Computed values

Compound; Case; Method; Remark; Isotropic ¹H hyperfine coupling [MHz]; Principal ¹H hyperfine value (smallest in size) [MHz]; Principal ¹H hyperfine value (middle in size) [MHz]; Principal ¹H hyperfine value (largest in size) [MHz]
non-crystalline InGaZnO4 formed by cooling at 3 kelvin per picosecond; "H atom (neighbours Zn at 1.68 Å (which has 4 O), Ga at 2.11 Å (5 O); nearest O at 2.34 and 2.36 Å) with the most spin in its sphere at interstitial H (charge 0; as H on metal; nearest metals Zn at 1.7 Å, Ga at 2.1 Å, Ga at 2.6 Å, In at 2.9 Å and In at 3.3 Å)"; HSE06 on r2SCAN geometries; "a learned potential made the glass; the structure isn't a minimum in HSE06; this form is never the stable one in HSE06"; 901; 898; 900; 905